Computed values

r2SCAN+rVV10 run on zero-bias MIM junction of FE Hf0.5Zr0.5O2(001) (Pca2_1) with Nb(110) on both sides, 8 cation planes thick, ordered alloy, bcc Nb strained to fit the film, abrupt single-domain model, polarization counted from cubic fluorite, polarized from bottom to top, with one O moved from the film's outermost layer into the electrode at the top interface, one per 79 Å², neutral cell, planes counted from the interface that the polarization points away from (remark: not checked against measurements) finished: layer-resolved density of states at E_F for cation layer 1 = 0.14 per eV per cation, layer-resolved density of states at E_F for cation layer 2 = 0.0085 per eV per cation, layer-resolved density of states at E_F for cation layer 3 = 0.00076 per eV per cation, layer-resolved density of states at E_F for cation layer 4 = 9e-05 per eV per cation, layer-resolved density of states at E_F for cation layer 5 = 0.00016 per eV per cation, layer-resolved density of states at E_F for cation layer 6 = 0.0019 per eV per cation
r2SCAN+rVV10 run on tetragonal (P4mm) BaTiO3(001) sandwiched between short-circuited Al(001) electrodes, 17 cation planes thick, ending in BaO, fcc Al strained to fit the film, started as one domain, polarity named as it started, planes counted from the interface that the polarization points away from (remark: not checked against measurements; the film split into two opposed domains, so its polarization and field are only means; an electrode reconstructed) finished: layer-resolved density of states at E_F for cation layer 1 = 0.010 per eV per cation, layer-resolved density of states at E_F for cation layer 2 = 0.60 per eV per cation, layer-resolved density of states at E_F for cation layer 3 = 0.0067 per eV per cation, layer-resolved density of states at E_F for cation layer 4 = 0.50 per eV per cation, layer-resolved density of states at E_F for cation layer 5 = 0.0064 per eV per cation, layer-resolved density of states at E_F for cation layer 6 = 0.53 per eV per cation
r2SCAN+rVV10 run on zero-bias MIM junction of FE Hf0.5Zr0.5O2(001) (Pca2_1) with W(110) on both sides, 8 cation planes thick, ordered alloy, bcc W strained to fit the film, abrupt single-domain model, polarization counted from cubic fluorite, polarized from bottom to top, with one added H atom between cation planes 5 and 6 from the bottom, one per 79 Å², neutral cell, planes counted from the interface that the polarization points away from (remark: not checked against measurements) finished: layer-resolved density of states at E_F for cation layer 1 = 0.11 per eV per cation, layer-resolved density of states at E_F for cation layer 2 = 0.0064 per eV per cation, layer-resolved density of states at E_F for cation layer 3 = 0.00035 per eV per cation, layer-resolved density of states at E_F for cation layer 4 = 3e-05 per eV per cation, layer-resolved density of states at E_F for cation layer 5 = 5.8e-05 per eV per cation, layer-resolved density of states at E_F for cation layer 6 = 0.00068 per eV per cation
r2SCAN+rVV10 run on short-circuited capacitor of tetragonal P4mm BaTiO3(001) with O-terminated RuO2(110) electrodes, 11 cation planes thick, ending in TiO2, rutile RuO2 strained to fit the film, abrupt single-domain model, polarity named as it started, planes counted from the interface that the polarization points away from (remark: not checked against measurements; the film didn't stay uniform, so its phase and any polarization are only the starting ones) finished: layer-resolved density of states at E_F for cation layer 1 = 0.077 per eV per cation, layer-resolved density of states at E_F for cation layer 2 = 0.0016 per eV per cation, layer-resolved density of states at E_F for cation layer 3 = 0.0016 per eV per cation, layer-resolved density of states at E_F for cation layer 4 = 3.6e-05 per eV per cation, layer-resolved density of states at E_F for cation layer 5 = 0.00011 per eV per cation, layer-resolved density of states at E_F for cation layer 6 = 1.6e-06 per eV per cation
r2SCAN+rVV10 run on zero-bias MIM junction of FE Hf0.5Zr0.5O2(001) (Pca2_1) with Au(110) on both sides, 8 cation planes thick, ordered alloy, fcc Au strained to fit the film, abrupt single-domain model, polarization counted from cubic fluorite, planes counted from the interface that the polarization points away from (remark: not checked against measurements; the electrode is strained by up to 6.0%; an electrode reconstructed) finished: layer-resolved density of states at E_F for cation layer 1 = 0.011 per eV per cation, layer-resolved density of states at E_F for cation layer 2 = 0.00086 per eV per cation, layer-resolved density of states at E_F for cation layer 3 = 4e-05 per eV per cation, layer-resolved density of states at E_F for cation layer 4 = 4e-06 per eV per cation, layer-resolved density of states at E_F for cation layer 5 = 2.1e-05 per eV per cation, layer-resolved density of states at E_F for cation layer 6 = 0.00025 per eV per cation
r2SCAN+rVV10 run on a shorted capacitor of wurtzite Al0.67Sc0.33N (0001) between Ti-ended TiN(111) electrodes, 8 cation planes thick, ordered alloy with zigzag chains of the rarer cation, rock-salt TiN strained to fit the film, abrupt single-domain model, polarized from bottom to top, with one added H atom in the layer of cation plane 4 from the bottom, one per 55 Å², neutral cell, planes counted from the interface that the polarization points away from (remark: not checked against measurements; the electrode is strained by up to 5.6%) finished: layer-resolved density of states at E_F for cation layer 1 = 0.050 per eV per cation, layer-resolved density of states at E_F for cation layer 2 = 0.012 per eV per cation, layer-resolved density of states at E_F for cation layer 3 = 0.0024 per eV per cation, layer-resolved density of states at E_F for cation layer 4 = 0.00050 per eV per cation, layer-resolved density of states at E_F for cation layer 5 = 0.00021 per eV per cation, layer-resolved density of states at E_F for cation layer 6 = 0.00086 per eV per cation
r2SCAN+rVV10 run on shorted capacitor of polar (Pca21) Hf0.5Zr0.5O2 (001) on Ti-ended TiN(111) and under Ir(111), 8 cation planes thick, ordered alloy, rock-salt TiN and fcc Ir strained to fit the film, abrupt single-domain model, polarization counted from cubic fluorite, polarized away from the top interface, planes counted from the interface that the polarization points away from (remark: not checked against measurements; the top electrode is strained by up to 6.9%; the film became distorted at an interface) finished: layer-resolved density of states at E_F for cation layer 1 = 0.054 per eV per cation, layer-resolved density of states at E_F for cation layer 2 = 0.0035 per eV per cation, layer-resolved density of states at E_F for cation layer 3 = 0.00029 per eV per cation, layer-resolved density of states at E_F for cation layer 4 = 4.8e-05 per eV per cation, layer-resolved density of states at E_F for cation layer 5 = 0.00027 per eV per cation, layer-resolved density of states at E_F for cation layer 6 = 0.0054 per eV per cation
r2SCAN+rVV10 run on a shorted capacitor of wurtzite AlN (0001) between W(110) electrodes, 8 cation planes thick, bcc W strained to fit the film, abrupt single-domain model, polarized from bottom to top, with one N vacancy in the layer of cation plane 7 from the bottom, one per 42 Å², neutral cell, planes counted from the interface that the polarization points away from (remark: not checked against measurements) finished: layer-resolved density of states at E_F for cation layer 1 = 0.012 per eV per cation, layer-resolved density of states at E_F for cation layer 2 = 0.00095 per eV per cation, layer-resolved density of states at E_F for cation layer 3 = 0.00011 per eV per cation, layer-resolved density of states at E_F for cation layer 4 = 2.6e-05 per eV per cation, layer-resolved density of states at E_F for cation layer 5 = 0.00014 per eV per cation, layer-resolved density of states at E_F for cation layer 6 = 0.00087 per eV per cation